{"compound": "ScGa3O6", "space_group": "R3", "method": "PBE", "formation energy [eV/atom]": -2.2}
{"compound": "trigonal ordered InTe0.5Se0.25S0.25", "space_group": "P3m1, no. 156", "method": "LDA", "remark": "doubtful", "shear modulus (Hill average) [GPa]": 14.39, "Young's modulus (Hill average) [GPa]": 37.19, "elastic constant C11 [GPa]": 64.72, "elastic constant C12 [GPa]": 22.96, "elastic constant C13 [GPa]": 18.03, "elastic constant C33 [GPa]": 35.07}
{"compound": "luzonite-type Ga0.75In0.25As", "method": "GFN1-xTB (tight binding)", "Vickers hardness (empirical estimate) [GPa]": 3.727, "longitudinal speed of sound in a polycrystal [km/s]": 4.190, "transverse speed of sound in a polycrystal [km/s]": 2.153, "elastic Debye temperature [K]": 247.8}
{"compound": "rock-salt CaSe", "system": "uniaxially strained by +1.5% along [110]", "method": "GW (G₀W₀@PBE)", "calculated smallest direct gap [eV]": 4.303, "measured": "unstrained CaSe (NaCl type, Fm-3m): smallest direct gap = 4.9 eV (single crystal, 2 K, direct gap at X point)"}